Computed values

Within DFT-LDA, Mn2Al2PbSi (manganese aluminum lead silicide) (P4mm, no. 99) (AFM stacking of FM (001) layers) is found to have a computed energy band gap of 0.0 eV. Within SevenNet-l3i5 (machine-learned potential), ZrS2 (zirconium sulfide) (P42/nmc, no. 137) is found to have a volume of 21 A^3/atom. Within DFT (PBEsol), ordered Hf0.5Ti0.5O2 (Pc, no. 7) ((001) biaxial strain, ε∥ = -2.4%, ε⊥ = 0) is found to have a strain energy of 20.06 meV atom⁻¹ and an average in-plane normal stress (+ tensile, − compressive) of -13.00 GPa. the Co-Pd compound Co2Pd (P-3m1, no. 164) (under uniaxial strain of +1.5% in the [0001] direction) was studied in DFT (PBE), where its volume equals 13 A^3/atom. Within DFT-LDA, Ge2CO2 (I-4m2, no. 119) is found to have a hole effective mass mh* harmonically averaged over directions of 0.651 m_0, a polycrystalline shear modulus in the Voigt-Reuss-Hill approximation of 60.63 GPa, a Young's modulus E in the Hill approximation of 144.9 GPa, a C11 of 360.4 GPa and a C12 of 5.61 GPa. An ultrathin sheet of ordered W0.5Mo0.5Te2 (+1% equibiaxial in-plane strain) was studied in PBE0@PBE, where its ionization potential (IP) equals 5.3 eV. Within DFT-LDA, η-AuSn4 (Ccce, no. 68) ((010) biaxial strain, ε∥ = +1.5%, ε⊥ = 0) is found to have a DOS within ~0.2 eV of EF of 0.483 states/eV per atom. CoNiRh4S8 (cobalt nickel rhodium sulfide) (F-43m, no. 216) was studied in PW91, where its DOS within ~0.4 eV of EF equals 0.617 states/eV per atom, its degree of spin polarisation around EF equals 0.30 % and its largest on-site spin moment equals 0.823 μ_B.